Simulation summary

| formula | case | method | remark | E_ads of the molecule (negative = bound) [eV] |
|---|---|---|---|---|
| bare W(110) | MoCl5 adsorbed on a full inhibitor layer of FC6H4NH2 (bound by FC6H4NH2 → C6H5NF* + ½ H2; 2.7 per nm²), 1.48 nm² cell | rev-vdW-DF2//r²SCAN+rVV10 | not checked against measurements; it binds more strongly between the inhibitors; the adsorbed precursor is ionized, so this holds only at about one per cell | -1.41 |
| clean TiN(100) surface | Mo(CO)6 adsorbed on a full inhibitor layer of trimethoxy(propyl)silane (bound by Si(nPr)(OMe)3 → SiC5H13O2* + CH3O*; 1.7 per nm²), less one molecule per cell,, surface cell area 1.78 nm² | r²SCAN+rVV10 | not checked against measurements; the adsorbed precursor has a lower state, perhaps behind a barrier | -1.14 |
| unpassivated a-HfO2 slab without adsorbates | bis(ethylcyclopentadienyl)ruthenium adsorbed on a full inhibitor layer of aniline (bound by aniline → C6H6N* + H*; 1.7 per nm²), surface cell area 1.19 nm² | ωB97M-V//r²SCAN+rVV10 | not checked against measurements; crowded by its periodic images; one patch of a glass that a learned potential made | -1.18 |
| Ru(0001), with a quarter layer of O in hcp hollows (2×2) | tetrakis(dimethylamido)hafnium adsorbed on a full inhibitor layer of (dimethylamino)trimethylsilane (bound by SiMe3(NMe2) → SiC3H9* + C2H6N*; 1.1 per nm²), less one molecule per cell,, 1.76 nm² cell | rev-vdW-DF2//r²SCAN+rVV10 | not checked against measurements | -2.37 |
| amorphous SiO2 with 4.1 OH/nm² | tetrakis(dimethylamido)hafnium adsorbed on a full inhibitor layer of octylphosphonic acid (bound by OctPO3H2 + OH* → PC8H18O3* + H2O; 4.1 per nm²), less one molecule per cell,, surface cell area 1.45 nm² | HSE06-D3(BJ)//r²SCAN+rVV10 | not checked against measurements; one patch of a glass that a learned potential made; the reference layer relaxed to a lower form; the slab has a lower form | -0.82 |